Q: What does HSE06 with spin–orbit coupling give for hole transport in γ-orthorhombic B?
A: The S at carrier concentration 1e+18 cm⁻³ and T = 900 K is 731 μV/K, the S at carrier concentration 1e+19 cm⁻³ and T = 900 K is 533 μV/K, the S at carrier concentration 1e+20 cm⁻³ and T = 900 K is 338 μV/K and the S at carrier concentration 1e+21 cm⁻³ and T = 900 K is 163 μV/K.

Task: estimate the HSE06 with spin–orbit coupling result for holes in SnSiP3 (Pnma).
Answer: S at carrier concentration 1e+18 cm⁻³ and T = 900 K -1 μV/K, S at carrier concentration 1e+19 cm⁻³ and T = 900 K -1 μV/K and S at carrier concentration 1e+21 cm⁻³ and T = 900 K -7 μV/K